Q: What does PBEsol give for a neutral indium antisite on the scandium site in YSc₂In₂N₅ in C2/m, No. 12 (30-atom supercell)?
A: The mean outward shift of the defect site's first shell of neighbours is 0.057 Å and the largest shift of a host atom is 0.073 Å.

Task: estimate the PBE+D3(BJ) result for a neutral tungsten-site vacancy in 2H-WSe₂ in P6₃/mmc, No. 194 (24-atom supercell).
Answer: mean outward shift of the defect site's first shell of neighbours -0.037 Å and largest shift of a host atom 0.052 Å

Q: What does PBE give for a neutral selenium-site vacancy (next to 4 Cd) in ordered Cd₀.₅Zn₀.₅S₀.₅Se₀.₅ in P3m1, No. 156 (32-atom supercell)?
A: The mean outward shift of the defect site's first shell of neighbours is -0.213 Å and the largest shift of a host atom is 0.700 Å.

Task: estimate the PBE result for a neutral titanium-site vacancy in B27 TiSi (32-atom supercell).
Answer: mean outward shift of the defect site's first shell of neighbours -0.090 Å and largest shift of a host atom 0.127 Å

Q: What does LDA give for a neutral aluminum-site vacancy in AlN (36-atom supercell)?
A: The mean outward shift of the defect site's first shell of neighbours is 0.189 Å and the largest shift of a host atom is 0.217 Å.

Task: estimate the PBEsol result for a neutral aluminum-site vacancy (site 3 of 3) in ordered ZnIn₀.₅Al₁.₅O₄ in P1, No. 1 (28-atom supercell).
Answer: mean outward shift of the defect site's first shell of neighbours 0.147 Å and largest shift of a host atom 0.324 Å

Q: What does PBEsol give for a neutral Zr vacancy in ZrTi2N3 in I4/mmm (30-atom cell)?
A: The mean outward shift of the defect site's first shell of neighbours is 0.065 Å and the largest shift of a host atom is 0.130 Å.

Task: estimate the PBEsol result for a neutral Al-on-P antisite in wurtzite AlP in P63mc (36-atom cell).
Answer: mean outward shift of the defect site's first shell of neighbours 0.164 Å and largest shift of a host atom 0.203 Å